Calculated properties

Compound, Space group, Functional, Result
Co1 Se4 Y5, I4/m, DFT-r2SCAN, field gradient Vzz (Co) -10.9 ×10²¹ V/m²; field gradient's asymmetry (Co) 0.05; quadrupole coupling size (Co) 111 MHz; highest NQR line (Co) 23.7 MHz; field gradient Vzz (Se) -3.94 ×10²¹ V/m²; field gradient's asymmetry (Se) 0.81
Cu4 La3 O2 P4, I4/mmm, DFT-r2SCAN, field gradient Vzz (Cu) -4.82 ×10²¹ V/m²; field gradient's asymmetry (Cu) 0.50; quadrupole coupling size (Cu) 25.7 MHz; highest NQR line (Cu) 13.4 MHz; field gradient Vzz (O) 0.94 ×10²¹ V/m²; field gradient's asymmetry (O) 0.00
Cs3 Te6 Tl1 U2, C2/m, r2SCAN+rVV10, calculated whole band gap of the insulating spin 1.96 eV
Ba3In2OsO9, Immm, DFT-r2SCAN, states at the Fermi level 0.34 per eV per atom
LaCu5Zn7, Imm2, DFT-r2SCAN, absorption of a small sphere in water (400 to 700 nm) 19 μm²/μm³; absorption of a small sphere in water (700 to 1350 nm) 3.6 μm²/μm³
Am1 Ca1 O8 V2, I-4m2, DFT-HSE06, calculated band gap 2.18 eV
Pt1 Rb2 S2, Cmc2_1, r2SCAN+rVV10 shifted to the HSE06 gap, calculated onset above band gap 0.63 eV; onset of direct absorption at 10 per μm 3.64 eV; direct absorption at 589 nm 0.00 per μm; efficiency of an ideal solar cell 0.5 μm thick by direct absorption 3.3 %
N3 P1 Ti1, P-1, DFT-r2SCAN, bulk over shear modulus 1.61; longitudinal sound speed 10.2 km/s; transverse sound speed 5.96 km/s; mean sound speed 6.61 km/s; Debye temperature 919 K; minimum lattice thermal conductivity 2.7 W/(m K)